DFT results

r²SCAN run on Hf₃RuZn₂, thin (110)-oriented layer, thickness ≈ 9 Å, Mn substituted for the outermost Ru finished: work function = 4.35 eV
r²SCAN run on GeSi₃C₃Sn(010) surface in Amm2, No. 38, t_film = 6.9 Å finished: surface energy = 1.59 J/m²